hexagonal copper(I) thiocyanate (CuSCN) (P6_3mc), N on the S site (N_{S}), in equilibrium with the phases into which the crystal would decompose
functional: r²SCAN with HSE06 band edges
formation energy with Fermi level in mid gap: 0.01 eV